Calculated properties

## tetragonal Sc<sub>2</sub>ZrIn in P4/mmm, compare: mixture
PBE against the same mixture results
energy in PBE above the mixture of its competing phases: 37 meV per atom

## Zr<sub>2</sub>AlC MAX phase in P6<sub>3</sub>/mmc, compare: mixture
PBE against the same mixture results
energy in PBE above the mixture of its competing phases: 17 meV per atom

## trigonal PbBiTe in P3m1, compare: mixture
PBE against the same mixture results
energy in PBE above the mixture of its competing phases: 283 meV per atom